DFT results

Al5 As3 Ga1 N3 (P3m1, No. 156) (on the lattice of GaAl5N3P3) was studied in HSE06 hybrid DFT, where its theoretical band gap equals 0.00 eV. Au1 C1 N1 S1 (R3m, No. 160) was studied in rev-vdW-DF2, where its lowest optical phonon at the zone centre (negative if imaginary) equals -83.87 cm⁻¹. Hf1 Nb1 Zn6 (P4/mmm, No. 123) was studied in PBEsol+DMFT, where its largest lasting moment of a d shell in the paramagnet equals 0.182 μB, its largest instantaneous moment of a d shell equals 1.780 μB and its mass enhancement of the quasiparticles equals 1.066. Within DFT-LDA, Cu1 I1 O2 Sr2 (R-3m, No. 166) (remark: doubtful) is found to have a hole mass (harmonic mean over directions) of 7.337 m_e. K2 Nb1 O6 Sb1 (Fm-3m, No. 225) was studied in DFT (PBEsol), where its static dielectric constant equals 22.2. Within PET-OMAD-S (machine-learned potential), La2Lu2PSbBi2 (P2/m) is found to have a bulk modulus of 52 GPa. Within DFT (PBEsol), Mg1 Rh3 V2 (P4/mmm, No. 123) is found to have a Drude plasma energy (along c) of 4.197 eV, a resistivity times mean free path, ρλ (mean over directions) of 7.561 10⁻¹⁶ Ω m², a resistivity times mean free path, ρλ (in the basal plane) of 6.531 10⁻¹⁶ Ω m², a resistivity times mean free path, ρλ (along c) of 11.04 10⁻¹⁶ Ω m², a Poisson's ratio (Hill average) of 0.311 and a longitudinal speed of sound in a polycrystal of 5.722 km/s. In2 S1 Se2 (I4_1md, No. 109) was studied in optB86b-vdW, where its hole mass (harmonic mean over directions) equals 0.463 m_e.